Calculated properties

## am-Al2O3 with a surface F concentration of 7.2 at./nm², C atom (bonded to 2 F, and to Al of the surface) of intact adsorbed CF2, adsorbed at an areal density of 0.90/nm²
r2SCAN+rVV10 results
remark: one small patch, and a learned potential made the glass; the surface is metastable, as it has a lower form; at best metastable, as a reacted form is lower
d_C-F: 1.28 Å
d(C–Al_surf): 2.14 Å
vertical position with respect to the top non-H surface atom prior to adsorption: 0.2 Å

## Ta4N3 in I4/mmm, interstitial Mo, vacancy-ordered rock-salt structure
optB86b-vdW on r2SCAN geometries results
remark: not checked against measurements
E_sol(Mo) vs. bulk Mo: 8.00 eV

## gaseous SnH2(PMe3), name: dihydrido(trimethylphosphine)tin
binary-encounter-Bethe (BEB) theory on G0W0 levels//ωB97X-D3(BJ) results
remark: not checked against measurements
total electron ionization cross section at 8 eV: 0.295 Å²
total electron ionization cross section at 10 eV: 1.37 Å²
total electron ionization cross section at 12 eV: 3.00 Å²
total electron ionization cross section at 15 eV: 5.37 Å²
total electron ionization cross section at 20 eV: 9.97 Å²
total electron ionization cross section at 30 eV: 15.7 Å²

## reaction Ru(CH2CHCHCH2)(PhEt)* → Ru(cyclo[C(CHCH3)CHCHCHCHCH])(CH2CHCHCH2)* + H* on Ru(0001) precovered with 5.0 O per nm², 1.59 nm² cell, PhEt: ethylbenzene
rev-vdW-DF2 results
dTS(C-H), breaking bond: 1.50 Å
ν‡ (magnitude of the imaginary frequency, fixed slab): 844 1/cm
net Bader charge of the adsorbate at the transition state: -0.13 e
change in forward activation energy on including zero-point energy: -0.09 eV

## an extra Ru atom in amorphous WO3, charge +3, Fermi level at mid-gap, mean over cells' lowest sites
PBEsol on r2SCAN geometries results
remark: not checked against measurements; a learned potential made the glass; the glass settled further in some cells
solution energy with bulk ruthenium as the reference state: -0.53 eV
solution energy referenced to the isolated Ru atom: -8.30 eV

## short-circuited Ru(0001)/Hf0.5Zr0.5O2(111)/Ru(0001) capacitor with a polar Pca2_1 film, 6 cation planes thick, ordered alloy, hcp Ru strained to fit the film, abrupt single-domain model, polarization counted from cubic fluorite, polarized from bottom to top, with one added O atom just under cation plane 6 from the bottom (by its place in the cubic fluorite), one per 45 Å², neutral cell
PBEsol with a finer k-mesh on r2SCAN+rVV10 geometries results
remark: not checked against measurements; the added atom left the layer that it was put in
raw formation energy of an added O atom with respect to O2 at 0 K: -3.04 eV

## (101) face of α-cristobalite (SiO2) bearing 4.9 single silanols (≡Si–OH) per square nanometre, reaction O-Al(iBu)2* + H → O-Al(iBu)* + isobutane (ligand's removal by a hydrogen atom; following O-H* + Al(iBu)3 → O-Al(iBu)2* + isobutane; the grafted Al is bonded to one O and one OH of the surface), simulation box cross-sectional area: 1.63 nm2
r2SCAN+rVV10 results
remark: charges from the smooth valence density
Bader charge on the reacting Al atom in the transition state: 2.25 e
Bader charge on the reacting C atom in the transition state: -0.56 e
Bader charge on the reacting H atom in the transition state: -0.17 e

## pristine GaAs (110) facet, surface As atom (bonded to 3 Ga, and to Ta of the adsorbate; 0.1 Å below the adsorbate-free surface's top heavy atom) beside intact adsorbed Ta(NMe2)5, adsorbed at an areal density of 0.74/nm²
HSE06 ΔSCF on r2SCAN+rVV10 geometries results
remark: its lab check passed, but had no case like this; its calibration, in a metal, may not carry over
As 3d5/2 core-level binding energy (CLBE, from the surface's pre-adsorption vacuum level, aligned to one measured peak): 45.45 eV

## subsurface interstitial O in stepped Rh(211), 1.4 O/nm², most stable site at depth ≤ 2.15 Å
r2SCAN+rVV10 on rescaled rev-vdW-DF2 geometries results
remark: the same calculation in rev-vdW-DF2 missed its lab check on pure metals; the slab may have a lower magnetic state
E_abs (O reference: H2O(g) − H2(g), exothermic if < 0): 2.34 eV
energy relative to adsorbed O: 2.37 eV

## AlN, layered hexagonal, buckling suppressed by constraint, Y dopant on 33.3% of cation sites, wz (0001) in-plane lattice, ε∥ = -3%, 1 SQS, Al32Y16N48
DFT-PBEsol results
remark: not checked against measurements
cell length a: 3.250 Å
c lattice parameter: 5.606 Å

## ZrC (zirconium carbide) in Fm-3m, vacancy-mediated Si diffusion, at a C lattice site with a paired C vacancy, rich limits bounded by the pure elements or by spontaneously forming vacancies, no competing compounds included
PBEsol on r2SCAN geometries results
remark: the same calculation in r2SCAN missed its lab check; diffusion in real samples may be far faster
Ea for diffusion, equilibrium cv, Zr-rich: 2.44 eV
Ea for diffusion, equilibrium cv, C-rich: 3.41 eV

## gaseous Si(NMe2)2(NEtMe), name: bis(dimethylamido)(ethylmethylamido)silicon
binary-encounter-Bethe (BEB) theory on G0W0 levels//ωB97X-D3(BJ) results
remark: this method missed its lab check
maximum total electron ionization cross section σ_max: 32.8 Å²

## bare Si(100)-p(2×2) surface with asymmetric dimers, one impact of a neutral 5 eV F atom, perpendicular incidence, nominal impact point 0.1 Å from the topmost Si, incidence axis 0.10 Å from Si in the top layer and 1.82 Å from Si 1.4 Å below that layer, Ts = 0 K, depth zero at the host's topmost atom and increasing into the bulk
r2SCAN molecular dynamics results
remark: the total energy wasn't well conserved; one trajectory, not a mean
PE gain (t = 94.4 fs): 2.29 eV
PE gain (t = 127.4 fs): 1.91 eV
PE gain (t = 169.5 fs): 0.52 eV
PE gain (t = 217.5 fs): 0.45 eV
PE gain (t = 237.3 fs): -0.28 eV
PE gain (t = 297.3 fs): -0.77 eV

## H-terminated Ge(110) (one H per surface Ge atom), etch step (*Ge)(*GeH)2GeCl + HF(g) → (*Ge)(*GeH)GeClF + *GeH2 (HF breaking the Ge-Ge chain bond), simulation box with 1.36 nm² in-plane area
HSE06-D3(BJ)//r2SCAN+rVV10 results
remark: its k-points omit Γ, so the gap may be too wide
computed electronic band gap of the thin slab prior to the step, with surface states included: 2.47 eV
vacuum-referenced highest occupied eigenvalue of the slab prior to the step: -5.37 eV
E_LUMO (slab, before reaction, vs. vacuum): -2.90 eV
computed electronic band gap of the thin slab in the transition structure, with surface states included: 1.85 eV
computed thin-slab band gap including surface states with the products adsorbed: 2.29 eV

## HfZrO4 (HZO) in Pc, S_O center, 2Hf+2Zr-coordinated O site (mean 2.19 Å), net spin polarization 0 μB in the +6 charge state and 1 μB in the +5 charge state
HISS results
remark: it has rearranged away from the named sites; one charge is never the lowest (negative U); an unsure charge correction; a lower structure may be missing; such values missed their lab check
full width at half maximum of the emission band at 0 K for electron capture at charge +6: 0.42 eV

## OH⁻-induced splitting of the Ta–N bond in the oxidized tantalum nitride surface model TaO(OH)2-NHTaO(OH)2 under aqueous conditions, 3 additional explicit water molecules, 1 M etchant, hydrolysis
ωB97M-V/SMD//B3LYP-D4 results
remark: this method missed its lab check; includes the metal's uptake of water; the metal may hold too few waters; forms with a further bridge, which can be much lower, were left out
electronic energy of the entrance-channel complex relative to the separated-reactant asymptote: -268.8 kJ/mol
ΔE‡ for Ta–N cleavage relative to separated reactants: -218.9 kJ/mol
electronic energy of the exit-channel complex relative to the separated-reactant asymptote: -296.9 kJ/mol

## amorphous In-Zn mixed oxide with a molar In-to-Zn ratio of 1:5, Zn atom (bonded to 4 O; 3.83 Å from the defect) at interstitial H (charge +1; as a hydroxyl; nearest metals Zn at 2.3 Å, Zn at 2.4 Å, Zn at 2.5 Å, Zn at 2.6 Å and Zn at 3.1 Å)
LAK on r2SCAN geometries results
remark: such values missed their lab check; a learned potential made the glass
zinc-67 quadrupolar coupling C_Q: 24.8 MHz

## magnesium aluminate spinel in Fd-3m, Zr_Al center, under the most favourable growth conditions for the dopant, Δμ_Zr = -0.75 eV and Δμ_Al = -0.55 eV relative to the elemental phases
r2SCAN with HSE06 band edges results
remark: not checked against measurements
defect formation energy of the +1 charge state for EF at the valence band edge: -3.06 eV
defect formation energy of the 0 charge state for EF at the valence band edge: 2.74 eV
defect formation energy of the -1 charge state for EF at the valence band edge: 9.42 eV
defect formation energy of the -2 charge state for EF at the valence band edge: 16.75 eV
defect formation energy E^f for a mid-gap Fermi level: 0.53 eV

## clean (110) facet of InP, etch step HF(g) → F (on 1 In) + H (on 1 P) (HF splitting its H-F bond, starting over In and P), simulation box with 1.47 nm² in-plane area
rev-vdW-DF2//r2SCAN+rVV10 results
remark: not checked against measurements
Ea (from the adsorbed state): 0.21 eV
barrier height relative to the separated reactants: -0.37 eV
ΔE‡_rev: 0.30 eV

## Al0.75Sc0.25N with dual cation substitution by Ca (8.33%) and Hf (8.33%) in the layered-hexagonal (h-BN-type) phase, layers held planar, relaxed lattice parameters and positions (zero stress), one Al28Sc12Hf4Ca4N48 SQS, no configurational averaging
DFT-r2SCAN results
remark: not checked against measurements
cell length a: 3.495 Å
c lattice parameter: 4.374 Å

## 4H-silicon carbide in P6_3mc, Ge_Si-Be_Si associate, 4H polytype, charge -1, spin 1/2, on the hexagonal site of Si and the hexagonal site of Si, about C1 symmetry, nucleus: C with 4 Si at 1.89 to 1.90 Å, 2.96 Å from the atom with the most spin
DFT-HSE06 results
¹³C isotropic hyperfine parameter a_iso: 12.0 MHz
b(¹³C) (where A∥ = a + 2b): 7.61 MHz
Voronoi spin population of the atom: 0.066 electrons
PAW-sphere s spin population of the atom: 0.003 electrons
site-projected net spin of p character (PAW sphere): 0.041 electrons

## 7 at.% F-doped silica glass (SiOF) modeled as Si36F8O68, one HCl molecule, at one cell's bottleneck, in a ring of 10 Si and 10 O atoms, centred 1.74 Å from the nearest atom of the undisturbed glass, closest contact H to O 1.82 Å
transition-state theory on r2SCAN+rVV10 results
remark: not checked against measurements; the glass is a bond-switching model; uncertain by an order of magnitude or more; a real film may be far more permeable
log10 of that cell's dilute-gas permeability in mol/(m s Pa) at 200 °C: -26.7
log10 of that cell's dilute-gas permeability in mol/(m s Pa) at 400 °C: -23.3
log10 of that cell's dilute-gas permeability in mol/(m s Pa) at 900 °C: -19.7

## hafnon (hafnium silicate), H_i-Si_Hf associate, q = +1
DFT-r2SCAN results
remark: such values missed their lab check; the frozen core may make Si's shifts 10 to 20% too large
Si 2p EB(defective) − EB(pristine) in the initial-state picture for an atom 1.3 Å from the defect centre: 2.86 eV
Si 2p EB(defective) − EB(pristine) in the initial-state picture for an atom 2.9 Å from the defect centre: -0.26 eV
initial-state Si 2p BE shift vs. pristine bulk (one atom at 3.3 Å from the defect center, lower-valued of 2 distinct environments there): 0.43 eV
Si 2p BE(defective) − BE(pristine), initial state only, single atom, higher-valued of 2 kinds of site at 3.3 Å from the defect centre: 0.76 eV
Si 2p EB(defective) − EB(pristine) in the initial-state picture for an atom 3.8 Å from the defect centre: 0.83 eV

## an adatom of N on free-standing monolayer WSi2N4
DFT-HSE06 results
remark: an unsure charge correction; such values missed their lab check
(−/2−) defect level above the top of the valence band: 2.84 eV
(−/2−) defect level below the bottom of the conduction band: -0.20 eV
charge-state transition energy E(-1/-2) on the absolute vacuum scale: -2.64 eV

## bare wurtzite ZnO(10-10), surface O atom (bonded to Mo of the adsorbate; 4.5 Å above the adsorbate-free surface's top heavy atom) beside reacted MoF6 (split into F5MoO (with O from the slab, on Zn) and F (on Zn)), coverage 0.75 per nm²
r2SCAN on r2SCAN+rVV10 geometries results
remark: other products may be lower; less sure, as electrons probably drifted into a level that the hole pulls down
q_Bader(O) with the core hole (hole charge included): -0.44 e

## Cl diffusion along the coincidence interface of Cu(111) with N-terminated wurtzite AlN(000-1), coincidence-site match of 13:9 surface cells, θ = 13.9°, AlN strain -2.2%, -2.2%
RPBE results
remark: the same calculation in r2SCAN missed its lab check; an idealized interface; the cell's two interfaces act on each other across the thin layer
Em of the substitutional Cl–Cu vacancy pair along [-101]: 1.24 eV
Em of the substitutional Cl–Cu vacancy pair along [1-21]: 1.24 eV
migration energy of the Cl interstitial or interstitialcy along [-101]: 0.61 eV
migration energy of the Cl interstitial or interstitialcy along [1-21]: 0.61 eV

## substitutional Ga on the Ta site in amorphous TaC, mean value over the sites sampled
DFT-r2SCAN results
remark: a learned potential made the glass
Bader partial charge of gallium: 0.72 e
volume assigned to gallium by Bader partitioning of the charge density: 12.8 Å3
magnetic moment of the gallium atom, m(Ga): 0 μ_B
nearest-neighbor distance of Ga: 2.12 Å

## N2H4 adsorbed on Mo(321) precovered with 12.6 NH per nm², 1.11 nm² cell
optB88-vdW//rev-vdW-DF2 results
remark: the same calculation in rev-vdW-DF2 missed its lab check on clean surfaces
adsorption energy E_ads (negative = bound): -1.16 eV
ΔΔE_ads vs. clean surface (positive = weaker binding): 0.69 eV

## antiparallel bilayer of CdI2-type ZnBr2 on SnS2 midway between AbC AcB and AbC BaC stacking, stacking listed bottom to top, anions in uppercase, layers strained to a common in-plane lattice constant
optB86b-vdW results
remark: not checked against measurements; sensitive to the choice of valence shells
ΔE vs. AbC AcB stacking: 14.59 meV per unit cell
interlayer spacing d (between the facing atomic planes): 3.245 Å

## InAlP2 (P-4m2) containing 1.4×10²¹ C atoms/cm³ in place of 12.5% of the In atoms, ordered alloy, periodic neutral dopants, undoped r2SCAN lattice, site symmetry m, no SOC
TASK on r2SCAN geometries results
remark: not checked against measurements; another form is close in energy, and other methods may prefer it; the valence band edge is ill-defined
computed mean energy of the 2nd-lowest spin-minority impurity band within the band gap above the VB edge: 1.76 eV
computed bottom of the second-lowest minority-spin impurity band in the forbidden gap, referenced to the valence band top: 1.52 eV
computed upper edge of the second-lowest minority-spin in-gap impurity band relative to the VBM: 1.87 eV
filling fraction of the second-lowest in-gap impurity band in the minority-spin channel: 0.0 %
C site projection of the second-lowest impurity band in the minority-spin gap: 36 %
percentage of the second-lowest-energy minority-spin dopant-induced gap band residing on atoms next to carbon: 23 %

## Al/Ru-terminated RuAl(110) with adsorbed CCHCHCHC
rev-vdW-DF2 results
remark: this method missed its lab check
formation energy relative to CH4(g) and H2(g): 4.62 eV

## [Y(C2H3O2)(OH)(H2O)5]⁺ in aqueous solution, distorted dodecahedral, singlet, ligand bound by 2 carboxyl O; ligand, in any protonation state: acetate
B3LYP-D4/C-PCM with no outer waters results
harmonic frequency of the highest-energy normal mode: 3842 1/cm